Computed values

## orthorhombic Al(SCN)Cl₂ in #26
r²SCAN+rVV10 results
calculated band gap: 3.4 eV

## hexagonal KNbO₂ in #194, start: r²SCAN
GW (G₀W₀@r²SCAN) results
calculated band gap: 1.9 eV